Simulation summary

formula & symmetry & case & observed & method & remark & result \\
\hline
(100)-oriented Ge2 Rh2 Sm1 surface & No. 139 & 4.1 Å thick & - & DFT-PBEsol & - & surface energy σ 1.60 J m⁻² \\
(110)-oriented Co4 Fe5 Ni1 surface & No. 83 & 8.8 Å thick & - & r2SCAN+rVV10 & - & electronic density of states near the Fermi level (within about 0.2 eV) 0.593 states/eV per atom; electron spin polarization in an energy window around E$_{F}$ -50.27 %; maximum spin magnetic moment on a single atom 3.299 Bohr magnetons \\
Ba2ScP2 & C2/c & neutral N interstitial, 30-atom cell, from the pure elements & - & PET-OMAD-S (machine-learned potential) & - & energy of formation -1.71 eV \\
Bi2 O3 & No. 159 & - & Bi2 O3 (phase not stated): band gap 2.8 eV (300 K, direct) & DD-RSH-CAM & - & computed E$_{g}$ 2.75 eV \\
Heusler-type Mn$_{3}$Si & - & Pd substituting for Si, 1 in every 8 substituted & - & DFT-PBEsol & doubtful & electronic density of states near the Fermi level (within about 0.4 eV) 0.986 states/eV per atom; electron spin polarization in an energy window around E$_{F}$ 63.68 %; total magnetic moment per cell 5.068 Bohr magnetons; maximum spin magnetic moment on a single atom 2.186 Bohr magnetons \\
S5 Se1 Sn4 Te2 & No. 6 & Cl substituting for S (site 5 of 5), 1 in every 10 substituted & - & HSEsol & - & electronic density of states near the Fermi level (within about 0.4 eV) 0.185 states/eV per atom \\
Cs3SbTe3 & R3m & Ge substituting for Sb, 1 in 4 & - & r2SCAN+rVV10 & - & total magnetic moment per cell 1 Bohr magnetons; maximum spin magnetic moment on a single atom 0.193 Bohr magnetons \\
Al2 Fe3 Si3 & No. 2 & Li substituting for Al (15-fold site), 1 in every 8 substituted & - & DFT-r2SCAN & doubtful: the moment doesn't fit the electron count, so bands are partly filled on this k-mesh & total magnetic moment per cell 1.704 Bohr magnetons; maximum spin magnetic moment on a single atom 1.110 Bohr magnetons \\